{"compound": "LaInF6", "space_group": "No. 225", "system": "+1% biaxial strain in the (001) plane", "method": "r2SCAN", "calculated density [g/cc]": 3.503, "average nearest-neighbour interatomic distance [Å]": 2.115, "minimum first-shell distance around F [Å]": 2.073, "longest center-to-vertex distance in the F coordination polyhedron [Å]": 2.357, "strain along the (001) plane normal [%]": -0.183}